Simulation summary

rhombohedral indium gallium zinc oxide (ZnInGaO4) [R3m], iridium incorporated on the indium sublattice by DD-RSH-CAM (remark: the carriers may be the host's own; a charge may not be stable; a further charge may be stable) -> highest stable charge 4 e
amorphous InGaZnO_x (In/Ga/Zn molar ratio 3/1/2), Ga atom (with a share of the trapped electrons; neighbours O at 1.86, 1.88 and 1.97 Å; nearest metal In at 2.59 Å; 2.98 Å from the defect) at an O vacancy holding one H (charge -1; as H on metal; the missing O was bonded to 2 In and 1 Ga; nearest metals In at 2.0 Å, In at 2.3 Å, Ga at 2.4 Å, Ga at 3.0 Å and Zn at 3.5 Å) by DFT-r2SCAN (remark: not checked against measurements; a learned potential made the glass; metals trap two of the electrons, and in HSE06 such forms are almost never as stable as charge +1; without the cell's charged background, about 0.2 eV higher per unit of positive charge; with the core hole its sign may differ) -> initial-state Ga 1s binding-energy shift (relative to its element's mean in the defect-free film) 0.17 eV, initial-state Ga 1s binding-energy shift (relative to the same atom without the defect) -0.14 eV
4H-SiC (P63mc) with Al on 6.25% of the Si sites (3.0×10²¹ cm⁻³), periodic array of neutral dopants, site beside 4 C (hexagonal), at the undoped r2SCAN lattice, site symmetry 3m, no spin-orbit coupling by DFT-r2SCAN (remark: not checked against measurements; another form is close in energy, and other methods may prefer it; the Fermi level is uncertain) -> Fermi level below the valence band edge 0.267 eV, Fermi level below the conduction band edge 2.792 eV
W on Hf's site in free-standing monolayer 1T-HfS2 by r²SCAN+rVV10 + spin-orbit coupling (remark: such values missed their lab check) -> transition level above valence band (+2/+1) -0.05 eV, transition level below conduction band (+2/+1) 1.62 eV, transition level relative to the vacuum level (+2/+1) -6.70 eV, transition level above valence band (+1/0) 0.49 eV, transition level below conduction band (+1/0) 1.08 eV, transition level relative to the vacuum level (+1/0) -6.16 eV